DFT results

1. amorphous In-Zn oxide (In:Zn = 1:1), Zn atom (bonded to 4 O at 1.93 to 2.08 Å), defect-free, quenched sample 6: HSE06 on r2SCAN geometries (remark: such values missed their lab check; a learned potential made the glass) zinc-67 quadrupolar coupling C_Q -21.1 MHz
2. low-quartz SiO2(0001), bare, siloxane-terminated, C atom (in C3H9Si; bonded to 3 H and Si; one of 3 alike) of the adsorbed product of the step SiMe3(NMe2) → SiMe3* + NMe2*, areal coverage of 0.70 per square nanometer: PBEsol ΔSCF on r2SCAN+rVV10 geometries (remark: its lab check passed, but had no case like this; the product may have lower forms) C 1s BE (vs. E_vac of the adsorbate-free surface, one-point calibration to experiment) 289.58 eV
3. monoclinic HfO2 (space group P21/c), La on Hf's site next to La on Hf's site, charge -1, spin 1/2, about C1 symmetry: DD-PBE0 on HSE06 geometries (remark: this charge is never the stable one) integrated spin density summed over all Hf sites -0.03 electrons, integrated spin density summed over all La sites 0.01 electrons, integrated spin density summed over all O sites 1.02 electrons
4. bare (0001) surface of α-Al2O3, band of the symmetric N-C stretch of CH3 bonded to N (mixed with the rock of CH3 bonded to N; the higher in wavenumber of 2 such; one mode per cell) at the reacting site after the step SiMe2(NMe2)2 → SiMe2(NMe2)* + NMe2*, 1.4 nm² surface cell: DFT-PBEsol (remark: such values missed their lab check in r2SCAN+rVV10; other bonds also changed, which the equation doesn't show; the product may have lower forms) band position (harmonic approximation) 989 1/cm